DFT results

compound  space group  system  functional  remark  E_vac − EF [eV]
tetragonal TiCoPtGa  I-4m2, #119  (100) surface, thickness t = 9.6 Å  SCAN+rVV10  -  4.47
Ta4N5  -  film with its surfaces parallel to the (100) planes, thickness t ≈ 14 Å  DFT-PBEsol  -  3.15
monoclinic Tl2RuCl2Br4  C2/m, #12  (110) surface, thickness t = 22.6 Å  DFT-PBEsol  -  5.83
tetragonal ZrCo4P2  P42/mnm, #136  (001) surface, thickness t = 8.7 Å  DFT-HSE06  doubtful  4.38
cubic MgHfZn2  Fm-3m, #225  (110) surface, thickness t = 4.6 Å  DFT-PBEsol  -  3.86
tetragonal Ca3AgIn2  P4/mmm, #123  (110) surface, thickness t = 5.2 Å  rev-vdW-DF2  -  3.13
hexagonal InCuGa2O4  P-6m2, #187  (11-20) surface, thickness t = 7.5 Å  DFT-HSE06  doubtful  4.66
TaPd2  -  (001) film, about 12 Å thick  DFT-HSE06  -  5.28